First-principles data

Compound & Symmetry & Case & Method & Remark & Result \\
\hline
Mg2Cd3SSe4 & R3m & (11-20) surface, 8.4 Å film & HSE & - & specific surface energy 0.37 J m-2 \\
K$_{2}$CN$_{2}$(100) surface & C2/m, No. 12 & 10.9 Å film & HISS & - & EA 0.95 eV \\
Ca2Ni4AlSi3 & C222 & Pb substituting for Si (4-fold site), 1 in 9 & HISS & doubtful: this method may have relaxed the cell to another structure than the given one & density of states within about 0.4 eV of the Fermi energy 0.384 states/eV per atom \\
PtNbTa$_{4}$ & Amm2, No. 38 & - & GGA-PBEsol & - & average volume per atom 17.1 Å^3/atom \\